DFT results

Calculations on gaseous W(CO)(N2) (name: carbonyl(dinitrogen)tungsten) with r2SCAN-D4//ωB97X-D3(BJ) (remark: a ground state's spin is unsure) yield a relative electronic energy of the triplet (quintet = 0) of 0.06 eV.
With PBE0-D3(BJ)//ωB97X-D3(BJ), we obtain for gaseous Fe(PF3) (name: (trifluorophosphine)iron) (remark: the triplet is spin-contaminated, so the true gap may differ much; a ground state's spin is unsure) a relative electronic energy of the triplet (quintet = 0) of 0.23 eV.
With r2SCAN-D4//ωB97X-D3(BJ), we obtain for gaseous Nb(NH2) (name: amidoniobium) (remark: the triplet is spin-contaminated, so the true gap may differ much) a relative electronic energy of the triplet (quintet = 0) of 0.50 eV.
With PBE0-D3(BJ)//ωB97X-D3(BJ), we obtain for gaseous TaI (name: tantalum monoiodide) (remark: a ground state's spin is unsure) a relative electronic energy of the triplet (quintet = 0) of 0.29 eV.
With r2SCAN-D4//ωB97X-D3(BJ), we obtain for gaseous WCl(NH2) (name: amidochlorotungsten) (remark: a ground state's spin is unsure) a relative electronic energy of the triplet (quintet = 0) of 0.61 eV.
With PBE0-D3(BJ)//ωB97X-D3(BJ), we obtain for gaseous MoSCl⁻ (quintet, anion of: chlorosulfidomolybdenum) a relative electronic energy of the triplet (quintet = 0) of 0.53 eV.
With r2SCAN-D4//ωB97X-D3(BJ), we obtain for gaseous IrF2⁺ (quintet, cation of: iridium difluoride) (remark: the triplet is spin-contaminated, so the true gap may differ much) a relative electronic energy of the triplet (quintet = 0) of 0.41 eV.
With B2GP-PLYP-D3(BJ)//ωB97X-D3(BJ), we obtain for gaseous MoHF2⁻ (quintet, anion of: difluorohydridomolybdenum) a relative electronic energy of the triplet (quintet = 0) of 0.43 eV.
Calculations on gaseous Fe(allyl)⁻ (quintet, anion of: (allyl)iron) with PBE0-D3(BJ)//ωB97X-D3(BJ) (remark: the triplet is spin-contaminated, so the true gap may differ much) yield a relative electronic energy of the triplet (quintet = 0) of 0.41 eV.
With PBE0-D3(BJ)//ωB97X-D3(BJ), we obtain for gaseous RuFCl2⁻ (quintet, anion of: dichlorofluororuthenium) a relative electronic energy of the triplet (quintet = 0) of 0.45 eV.
With PBE0-D3(BJ)//ωB97X-D3(BJ), we obtain for gaseous CoCl2⁺ (quintet, cation of: cobalt dichloride) (remark: the triplet is spin-contaminated, so the true gap may differ much) a relative electronic energy of the triplet (quintet = 0) of 0.76 eV.
With ωB97M-V//ωB97X-D3(BJ), we obtain for gaseous CoCl(NH2)⁺ (quintet, cation of: amidochlorocobalt) (remark: the triplet is spin-contaminated, so the true gap may differ much; a ground state's spin is unsure) a relative electronic energy of the triplet (quintet = 0) of 0.07 eV.
Calculations on gaseous RuI3⁻ (quintet, anion of: ruthenium triiodide) with ωB97M-V//ωB97X-D3(BJ) yield a relative electronic energy of the triplet (quintet = 0) of 0.48 eV.
Calculations on gaseous Ru(O2CH)⁻ (quintet, anion of: (formato)ruthenium) with r2SCAN-D4//ωB97X-D3(BJ) (remark: the triplet is spin-contaminated, so the true gap may differ much) yield a relative electronic energy of the triplet (quintet = 0) of 0.44 eV.
With ωB97M-V//ωB97X-D3(BJ), we obtain for gaseous CoI2⁺ (quintet, cation of: cobalt diiodide) (remark: the triplet is spin-contaminated, so the true gap may differ much; a ground state's spin is unsure) a relative electronic energy of the triplet (quintet = 0) of -0.15 eV.
With r2SCAN-D4//ωB97X-D3(BJ), we obtain for gaseous Co(O)H (name: hydridooxocobalt) (remark: the triplet is spin-contaminated, so the true gap may differ much) a relative electronic energy of the triplet (quintet = 0) of 0.88 eV.